Calculated properties

Task: estimate the transition-state theory on ωB97M-V//r2SCAN+rVV10 result for Mo(CO)6 adsorbed on amorphous HfO2 with 6.7 F per nm² (1.19 nm² cell, gas at 10 Pa) (remark: not checked against measurements; includes a rearrangement of the surface; one patch of a glass that a learned potential made; the slab has a lower form).
Answer: lg θ_eq for molecular adsorption at 250 °C, with no reactions considered -5.3

Task: estimate the transition-state theory on optB88-vdW//r2SCAN+rVV10 result for Mo(CO)6 adsorbed on a full inhibitor layer of butyltrihydroxysilane (bound by Si(nBu)(OH)3 → SiC4H11O3* + ½ H2; 5.2 per nm²) on clean Mo(110) surface (at a gas pressure of 10 Pa, in a 1.54 nm² simulation cell) (remark: not checked against measurements; the reference layer relaxed to a lower form; with estimated vibrations).
Answer: lg θ_eq for molecular adsorption at 250 °C, with no reactions considered -8.2